First-principles data

compound  symmetry  theory  remark  result
cubic La(100) on top of NiSi(001)  -  r2SCAN+rVV10  -  work of separation 3.11 J/m²; shortest distance across 2.87 Å; contact potential -2.01 eV
Tl(0001) in contact with Si-terminated X1 oxyorthosilicate-structured La2SiO5(010)  -  r2SCAN+rVV10  -  spacing 2.36 Å
TaC(100)/K3Bi(0001) stack  -  r2SCAN+rVV10 with HSE06 band edges  this method failed a lab check: a barrier's change between two metals on one substrate  electron barrier -0.120 eV
Mo2N(101) on top of ferroelectric orthorhombic ZrO2(210)  -  r2SCAN+rVV10  -  shortest distance across 2.11 Å; interface dipole 0.394 eV
amorphous Al0.7Ho0.3O1.5 on GaN  -  dielectric-dependent PBE0  a learned potential made the glass; 4f levels left out  calculated insulator gap 6.54 eV
Ir2Si(100)/Cu3NbSe4(100) stack  -  r2SCAN+rVV10 with HSE06 band edges  this method failed a lab check: a barrier's change between two metals on one substrate  electron barrier 0.974 eV; hole barrier 1.17 eV
Pd(100) on top of Ca2GeO4(100), lattice match 2  -  r2SCAN+rVV10  this method failed a lab check: work of separation  work of separation 0.963 J/m²
LaVO4(001) on top of RuSb2(010)  -  r2SCAN+rVV10  -  work of separation 0.399 J/m²; shortest distance across 2.09 Å; interface dipole -0.301 eV
TiN(100) on top of RbHgF3(100)  -  r2SCAN+rVV10  this method failed a lab check: work of separation  work of separation 3.24 J/m²
KLuS2(10-14)/BaF2(111)  -  r2SCAN+rVV10 with HSE06 band edges  -  valence offset (film less substrate) 4.48 eV; conduction offset (film less substrate) -1.08 eV
Cmcm Gd3NbO7(010) on P-1 HfZrO4(001) [baddeleyite (001)], fit 2  -  r2SCAN+rVV10  -  work of separation 1.93 J/m²; shortest distance across 2.06 Å; interface dipole -0.0627 eV
CuAl2(211)/Y2GeO5(20-1) stack  -  r2SCAN+rVV10 with HSE06 band edges  this method failed a lab check: a barrier's change between two metals on one substrate  electron barrier 1.46 eV; hole barrier 4.40 eV
monoclinic V5Se4  C2/m  DFT-r2SCAN  -  largest atomic moment 2.17 μB; magnetisation 0.00 T; size of the spin polarisation at Fermi level 0.00 %
Al(111)/TlInS2(0001) stack  -  r2SCAN+rVV10 with HSE06 band edges  this method failed a lab check: a barrier's change between two metals on one substrate  electron barrier 0.187 eV; hole barrier 0.596 eV
SrPd5(10-10)/InP(110) stack  -  r2SCAN+rVV10 with HSE06 band edges  this method failed a lab check: a barrier's change between two metals on one substrate  electron barrier 0.342 eV; hole barrier 1.04 eV
Cu(111)/TiO2(110) [P4_2/mnm] stack, lattice match 4  -  r2SCAN+rVV10 with HSE06 band edges  this method failed a lab check: a barrier's change between two metals on one substrate  electron barrier 0.418 eV; hole barrier 2.96 eV